According to r2SCAN meta-GGA, the rhombohedral Ti2Se3(10-11) surface (space group #167) (slab thickness = 10.3 Å) has a CBM depth below vacuum of 5.04 eV.

According to SOGGA, the orthorhombic PbBa2F6(001) surface (space group #71) (slab thickness = 12.8 Å) has a CBM depth below vacuum of 0.62 eV.

According to DFT (PBEsol), a nanosheet of ordered In0.5Ga0.5S0.5Te0.5 (remark: doubtful) has a CBM depth below vacuum of 4.95 eV.

At the r²SCAN+rVV10 level, a nanosheet of monoclinic Bi2NiF8 (space group #12) (layer count 2) (remark: not the ground state) shows a CBM depth below vacuum of 5.10 eV.

At the r²SCAN+rVV10 level, a sheet of Sb6S3Se2Te4 (space group Cm) (2 layers) (remark: doubtful) shows a CBM depth below vacuum of 4.38 eV.

At the HSE03+SOC level, the monoclinic ordered Cs0.4Li0.6I(010) surface (space group #12) (slab thickness = 9.3 Å) shows a CBM depth below vacuum of 1.72 eV.

According to LAK, the v_Se^{0} defect (site 3 of 3) in a sheet of SnHfSSe3 (24-atom supercell) (remark: doubtful) has a CBM depth below vacuum of 4.97 eV.

At the r2SCAN meta-GGA level, the orthorhombic MgCa2S3(100) surface (space group #71) (slab thickness = 11.6 Å) shows a CBM depth below vacuum of 2.44 eV.

At the WC level, a nanosheet of CuC4N2H4Cl2 shows a CBM depth below vacuum of 4.87 eV.

At the MS0 level, the orthorhombic HfInAgS3(110) surface (space group #63) (slab thickness = 3.5 Å) shows a CBM depth below vacuum of 4.45 eV.

According to r²SCAN+SOC, the monoclinic Sn5BaTe6(010) surface (space group #12) (slab thickness = 13.6 Å) has a CBM depth below vacuum of 4.33 eV.

According to HSE06 hybrid DFT, the monoclinic In2Ba3As4(110) surface (space group #12) (slab thickness = 12.5 Å) has a CBM depth below vacuum of 2.74 eV.

According to HISS, a (010) film of CaZrO3 (about 10 Å thick (on the ordered crystal's own axes), with Zn for the outermost Ca) has a CBM depth below vacuum of 3.00 eV.

According to HSE06+SOC, the Nb_Mo^{0} defect (site 2 of 2) in a sheet of Mo2NbSe6 (27-atom supercell) (remark: doubtful) has a CBM depth below vacuum of 5.21 eV.

At the r²SCAN+rVV10 level, the (11-20) surface of CeTi2O6 (space group P-31m) (5.1 Å film) shows a CBM depth below vacuum of 5.36 eV.

According to HSEsol+SOC, a nanosheet of rhombohedral Sr2TeBr2 (space group #166) (1L) has a CBM depth below vacuum of 2.73 eV.

At the r2SCAN meta-GGA level, the (11-20) surface of Mg2HgZn2Se5 (space group R3m) (8.3 Å film) shows a CBM depth below vacuum of 3.95 eV.

According to HISS, Sc substituting for Ca in a sheet of CaS2O6 (1 in 4) has a CBM depth below vacuum of 1.77 eV.

According to HSE06 hybrid DFT, the orthorhombic ordered Cd0.2Hg0.6Zn0.2Se(100) surface (space group #44) (slab thickness = 8.5 Å) has a CBM depth below vacuum of 4.36 eV.

At the LAK level, the orthorhombic SnZnN2(010) surface (space group #33) (slab thickness = 10.1 Å) shows a CBM depth below vacuum of 4.82 eV.

According to WC, the monoclinic ordered In0.5Ga0.25Al0.25Te(100) surface (space group #5) (slab thickness = 7.0 Å) has a CBM depth below vacuum of 3.77 eV.

According to vdW-DF-C09, the orthorhombic Sn3O4(100) surface (space group #55) (slab thickness = 14.6 Å) has a CBM depth below vacuum of 4.37 eV.

According to DFT (PBEsol), a (110) surface slab of CdSiSb2 (thickness ≈ 9 Å, indices referred to the ordered cell, As substituted for the outermost Sb) has a CBM depth below vacuum of 4.46 eV.

At the HSE06 hybrid DFT level, the monoclinic ordered AlP0.6As0.4(100) surface (space group #5) (slab thickness = 13.2 Å) shows a CBM depth below vacuum of 4.56 eV.